Calculations on FePd (iron palladium) in R3̄m (pressurized to 3 GPa) with LDA (VWN) yield a density of states within about 0.2 eV of the Fermi energy of 0.825 states/eV per atom, an avg. Fermi velocity vF of 4.009 10⁵ m/s, a spin polarisation in the vicinity of the Fermi level of -64.29 % and a largest on-site spin moment of 2.834 Bohr magnetons. In experiments on FePd (CuAu (L1_0) type, ordered, P4/mmm) at ambient pressure, the ordered moment is 2.9 μB (for Fe, extrapolated to 0 K, neutron diffraction and magnetization).
With GGA-PBE, we obtain for Mn2FeZnC in P4/mmm (-0.8% uniaxial strain along [001]) a density of states within about 0.2 eV of the Fermi energy of 0.709 states/eV per atom, a spin polarisation in the vicinity of the Fermi level of -66.52 %, a largest on-site spin moment of 2.416 Bohr magnetons, a total energy per atom referenced to zero strain of 0.615 meV atom⁻¹ and a uniaxial stress (tension positive) of -2.387 GPa.
With WC, we obtain for RuNiGe₂ in P4/mmm ((001) in-plane biaxial strain of +1.5%) a density of states within about 0.2 eV of the Fermi energy of 0.609 states/eV per atom.
Calculations on CuPt in P4/mmm with LDA (remark: doubtful) yield a density of states within about 0.2 eV of the Fermi energy of 0.934 states/eV per atom.
With PBE+D3(BJ), we obtain for TaMoS₄ in P6̄m2 a density of states within about 0.2 eV of the Fermi energy of 0.388 states/eV per atom.
With GGA-PBEsol, we obtain for HfTiGe₂ in Amm2 ((001) in-plane biaxial strain of +1%) a density of states within about 0.2 eV of the Fermi energy of 0.476 states/eV per atom, a total energy per atom referenced to zero strain of 2.496 meV atom⁻¹ and an average in-plane stress (σxx + σyy)/2 (tensile > 0) of 2.360 GPa.
With GGA-PBEsol, we obtain for body-centered cubic strontium ((001) in-plane biaxial strain of +1.6%) a density of states within about 0.2 eV of the Fermi energy of 1.149 states/eV per atom, a total energy per atom referenced to zero strain of 0.481 meV atom⁻¹ and an average in-plane stress (σxx + σyy)/2 (tensile > 0) of 0.153 GPa.
Calculations on SnHgSeTe in Pmm2 with r²SCAN yield a density of states within about 0.2 eV of the Fermi energy of 0.185 states/eV per atom and an avg. Fermi velocity vF of 7.179 10⁵ m/s.
With r²SCAN, we obtain for GeCSi₆ in Cm a density of states within about 0.2 eV of the Fermi energy of 0.071 states/eV per atom.
Calculations on AlAgCu₂ in P3̄m1 with WC (remark: doubtful) yield a density of states within about 0.2 eV of the Fermi energy of 0.278 states/eV per atom.
Calculations on Hf₂WNb₂N₅ in Immm with LAK yield a density of states within about 0.2 eV of the Fermi energy of 0.389 states/eV per atom.
Calculations on Ca3Hg2 in P4/mbm (on the lattice of Sr3Hg2) with GGA-PBE (remark: doubtful) yield a density of states within about 0.2 eV of the Fermi energy of 0.899 states/eV per atom.
With TPSS, we obtain for Si₄GeSn₃ in P2 (under +2.25% shear between [001] and [010]) a density of states within about 0.2 eV of the Fermi energy of 0.032 states/eV per atom, a total energy per atom referenced to zero strain of 1.865 meV atom⁻¹ and a τ of 1.030 GPa.
With LDA, we obtain for B1 lanthanum monoselenide a density of states within about 0.2 eV of the Fermi energy of 0.501 states/eV per atom, an avg. Fermi velocity vF of 8.415 10⁵ m/s, a G_VRH of 32.54 GPa, an E_Hill of 86.42 GPa, an elastic stiffness c11 of 208.4 GPa and an elastic stiffness c12 of 21.21 GPa.
Calculations on InGaNSb in R3m (-0.8% strain applied along the [0001] axis) with GGA-PBEsol yield a density of states within about 0.2 eV of the Fermi energy of 0.227 states/eV per atom and a uniaxial stress (tension positive) of -0.825 GPa.
With GGA-PBE, we obtain for Ag2CuIn in P3m1 (+6.75% shear strain between [11-20] and [0001]) a density of states within about 0.2 eV of the Fermi energy of 0.282 states/eV per atom and an avg. Fermi velocity vF of 10.07 10⁵ m/s.
Calculations on ZrNbC₂ in P4/mmm with GGA-PBE yield a density of states within about 0.2 eV of the Fermi energy of 0.318 states/eV per atom and an avg. Fermi velocity vF of 6.662 10⁵ m/s.
Calculations on RhPd₂Ni in Pmm2 (in the CoPd₂Ni lattice) with optB88-vdW yield a density of states within about 0.2 eV of the Fermi energy of 1.698 states/eV per atom, an avg. Fermi velocity vF of 2.287 10⁵ m/s, a spin polarisation in the vicinity of the Fermi level of -8.30 % and a largest on-site spin moment of 0.542 Bohr magnetons.
Calculations on NbPt₂Se₆ in P3̄m1 with optB88-vdW yield a density of states within about 0.2 eV of the Fermi energy of 0.364 states/eV per atom.
With GGA-PBE, we obtain for Cu3Sn in P-6m2 a density of states within about 0.2 eV of the Fermi energy of 0.378 states/eV per atom.
Calculations on YRh₂ in Fd3̄m with r²SCAN yield a density of states within about 0.2 eV of the Fermi energy of 0.518 states/eV per atom.
With LDA, we obtain for Zr₂C (dizirconium carbide) in R3̄m (in the Ti₂C lattice) a density of states within about 0.2 eV of the Fermi energy of 0.379 states/eV per atom and an avg. Fermi velocity vF of 4.362 10⁵ m/s.
Calculations on ThAu2Al2 in P4/nmm (+1.5% biaxial strain in the (110) plane, other dimensions held) with GGA-PBEsol yield a density of states within about 0.2 eV of the Fermi energy of 0.417 states/eV per atom, a total energy per atom referenced to zero strain of 7.708 meV atom⁻¹ and an average in-plane stress (σxx + σyy)/2 (tensile > 0) of 4.020 GPa.
Calculations on SnSb (tin antimonide) in P4/mmm (+1.5% strain applied along the [110] axis) with GGA-PBEsol yield a density of states within about 0.2 eV of the Fermi energy of 0.568 states/eV per atom.
Calculations on antiperovskite Ti3InC in Pm-3m with GGA-PBEsol yield a density of states within about 0.2 eV of the Fermi energy of 0.675 states/eV per atom, an isotropically averaged Drude plasma energy of 2.828 eV and a product of resistivity and electron mean free path, averaged over directions of 16.09 10⁻¹⁶ Ω m².
Calculations on CaSnH4 in P-6m2 with LDA yield a density of states within about 0.2 eV of the Fermi energy of 0.090 states/eV per atom.
Calculations on a two-dimensional crystal of Nb₂SnMoS₈ (+3.2% uniaxial strain along the shortest lattice vector) with GGA-PBEsol yield a density of states within about 0.2 eV of the Fermi energy of 0.449 states/eV per atom, a total energy per atom referenced to zero strain of 6.639 meV atom⁻¹ and a uniaxial stress (tension positive) of 1.817 N/m.
Calculations on IrCu₆Al in R3̄m ((0001) in-plane biaxial strain of -2%) with GGA-PBE yield a density of states within about 0.2 eV of the Fermi energy of 0.502 states/eV per atom.
Calculations on Ag₃AuCu₂Sn₂ in Amm2 ((001) in-plane biaxial strain of -2.25%) with GGA-PBEsol yield a density of states within about 0.2 eV of the Fermi energy of 0.260 states/eV per atom and an average in-plane stress (σxx + σyy)/2 (tensile > 0) of -2.586 GPa.
With PBE+D3(BJ), we obtain for AgIn in C2/m a density of states within about 0.2 eV of the Fermi energy of 0.320 states/eV per atom and an avg. Fermi velocity vF of 12.04 10⁵ m/s.
Calculations on HfSe₂ (hafnium diselenide) in P6₃/mmc with rVV10 (remark: doubtful) yield a density of states within about 0.2 eV of the Fermi energy of 0.128 states/eV per atom.
With GGA-PBE, we obtain for FeGeSi in Ima2 a density of states within about 0.2 eV of the Fermi energy of 0.444 states/eV per atom, a spin polarisation in the vicinity of the Fermi level of -25.34 % and a largest on-site spin moment of 1.128 Bohr magnetons.